At the LAK on r²SCAN geometries level, an O atom (bonded to 2 In and 2 Zn; 3.70 Å from the defect) at an O vacancy (charge +2; the missing O was bonded to 1 Ga and 2 Zn; nearest metals Zn at 2.3 Å, Ga at 2.3 Å, Ga at 3.0 Å, Zn at 3.2 Å and Ga at 3.8 Å) in low-density a-InGaZnO4 (ρ = 5.53 g/cm³) (remark: such values missed their lab check; a learned potential made the glass; includes a lasting rearrangement of the glass) shows a ¹⁷O C_Q of -2.56 MHz.